First-principles data

PdCd3 intermetallic (No. 221), [001] axis strained uniaxially by +3% by revTPSS => DOS within ~0.2 eV of E_F 0.303 states/eV per atom, Fermi velocity averaged over the Fermi surface 11.75 10⁵ m/s
Ga2SeS (P63mc), -1% biaxial strain in the (0001) plane by PBE+D3(BJ) => calculated minimum direct band gap 1.418 eV